| crystal | symmetry | case | functional | result |
|---|---|---|---|---|
| ZnAuSb | P63mc | - | GGA-PBEsol | wavenumber of the lowest-lying optical phonon at the Brillouin zone centre (negative if imaginary) 11.45 cm-1 |
| PtZrMoSe6 | P3m1 | - | MGGAC | DOS near EF (about ±0.2 eV) 0.213 states/eV per atom |
| MgPbSn2Se4 | P2/m | [100], [010] shear strain component = +5.4% | r2SCAN meta-GGA | elastic strain energy 6.780 meV atom⁻¹; shear stress component 1.541 GPa |
| C10H10F6IN2P | C2/m | -0.5% biaxial strain in the (100) plane | rVV10 | elastic strain energy 0.024 meV atom⁻¹; mean in-plane normal stress in the tension-positive convention -0.070 GPa |
| GeH3BCl5NSi | P21/m | at 2 gigapascals | HLE17 | calculated energy band gap 5.67 eV |
| La2Co2CSi2 | C2/m | - | PET-OMat-S (machine-learned potential) | V/N 17.7 Å³/atom |
| Co5PdNi2 | R3m | - | GGA-PBEsol | ΔHf 0.07 eV per atom |
| CS2 | Pa-3 | - | SCAN+rVV10 | me* 1.98 m0 |
| Cu2HgZrS2Te2 | C2 | -2.25% uniaxial strain along [001] | PET-OMat-S (machine-learned potential) | V/N 25.8 Å³/atom |
| NaO2Cl | Cmcm | - | HSE06 hybrid DFT | calculated minimum direct band gap 4.854 eV |
| InPSTe2 | Imm2 | - | GGA-PBEsol | ΔHf 0.03 eV per atom |
| CsCd4Bi3 | P4/mmm | - | r2SCAN meta-GGA | lattice constant a 4.846 Å; c lattice constant 11.69 Å; density 7.316 g cm⁻³; mean nearest-neighbour distance 3.120 Å; shortest bond length from Cd to its first coordination sphere 2.965 Å; longest Cd–X distance (X = first-shell neighbor) 3.860 Å |